Calculations on SrYCuTe2S (Cmcm) with r2SCAN + SOC (remark: The undoped crystal's own electrons and holes change the coefficient by 10 μV/K or more up to 10¹⁸ per cm³ at 900 K, and the second set's often at heavier doping and lower temperature too. Those values hang on the gap, and on giving electrons and holes the same relaxation time. r2SCAN usually makes a gap too narrow. HSE06 gives these bands a gap of 1.04 eV) yield a Seebeck coefficient S (undoped, DOS scattering, 600 K) of -230 uV/K and a Seebeck coefficient S (undoped, DOS scattering, 900 K) of -225 uV/K. Calculations on MoSi2-type Al$_{2}$Os with r2SCAN + SOC (remark: The undoped crystal's own electrons and holes change the coefficient by 10 μV/K or more up to 10¹⁸ per cm³ at 600 K and up to 10¹⁹ at 900 K, and the second set's often at heavier doping and lower temperature too. Those values hang on the gap, and on giving electrons and holes the same relaxation time. HSE06 gives these bands a gap of 1.05 eV) yield a Seebeck coefficient S (undoped, DOS scattering, 300 K) of 778 uV/K, a Seebeck coefficient S (undoped, DOS scattering, 600 K) of 434 uV/K and a Seebeck coefficient S (undoped, DOS scattering, 900 K) of 307 uV/K. Calculations on cervantite (antimony dioxide) (temp. 300 K) with r2SCAN meta-GGA yield a median mean free path of heat-carrying phonons of 44 nm, a thermal-conductivity-weighted median phonon group velocity of 2.7 km s⁻¹ and a median phonon lifetime (heat-carrying modes) of 16 ps. With r2SCAN and r2SCAN+rVV10, we obtain for K3WO(SH)S3 (Pmn21) a static relative permittivity of 5.9. Calculations on α-Ta2C (P-3m1) with r2SCAN meta-GGA yield a dω/dP of the highest-frequency phonon of 3.0 cm-1/GPa, a γ$_{i}$ of the highest-frequency mode of 1.25, a lowest Grüneisen parameter among modes from 50 cm-1 upward of 1.25 and a bulk modulus (K) of 273 GPa. Calculations on p-type conduction in SnMg$_{2}$SiN$_{4}$ (I$\bar{4}$2m, No. 121) with r2SCAN + SOC yield a S (900 K, doping 1e+18 cm⁻³) of 734 uV/K, a S (900 K, doping 1e+19 cm⁻³) of 536 uV/K, a S (900 K, doping 1e+20 cm⁻³) of 338 uV/K and a S (900 K, doping 1e+21 cm⁻³) of 145 uV/K. Calculations on ScCuCaSe$_{3}$ (P2$_{1}$/m, No. 11) with HSE06 + SOC yield a thermoelectric power of the undoped crystal at 600 K of -228 uV/K and a thermoelectric power of the undoped crystal at 900 K of -182 uV/K. With r2SCAN+U, we obtain for FeMgP$_{2}$O$_{7}$ (P$\bar{1}$, No. 2) (temp. 600 K) a cutoff frequency for 50% of the phonon heat transport of 72 1/cm and a cutoff frequency for 90% of the phonon heat transport of 293 1/cm. With r2SCAN + SOC, we obtain for electrons as charge carriers in In$_{2}$TeS$_{4}$ (I4/m, No. 87) a max. power factor/τ (T = 300 K) of 8.9 ×10¹⁰ W/(m K² s), a max. power factor/τ (T = 600 K) of 22 ×10¹⁰ W/(m K² s) and a max. power factor/τ (T = 900 K) of 35 ×10¹⁰ W/(m K² s). With r2SCAN meta-GGA, we obtain for La3Cu3Sb4 (I-43d) a temperature coefficient of the valence band edge at 300 K (fixed lattice) of 0.12 meV/K, a shift of the valence band top due to zero-point vibrations in a fixed cell of 18 meV and a VB edge energy shift ΔE$_{v}$ at 300 K excluding lattice expansion of 45 meV. Calculations on p-type conduction in LaSrAsTe (R3m, No. 160) with r2SCAN + SOC (remark: The undoped crystal's own electrons and holes change the coefficient by 10 μV/K or more up to 10¹⁸ per cm³ at 900 K, and the second set's often at heavier doping and lower temperature too. Those values hang on the gap, and on giving electrons and holes the same relaxation time. r2SCAN usually makes a gap too narrow. HSE06 gives these bands a gap of 1.12 eV) yield a S (900 K, doping 1e+18 cm⁻³) of 519 uV/K, a S (900 K, doping 1e+19 cm⁻³) of 431 uV/K, a S (900 K, doping 1e+20 cm⁻³) of 248 uV/K and a S (900 K, doping 1e+21 cm⁻³) of 116 uV/K. With r2SCAN meta-GGA, we obtain for BiSiF$_{7}$ (P2$_{1}$, No. 4) a specific heat capacity at constant volume c$_{V}$ (T = 298 K) of 0.476 J/(g K).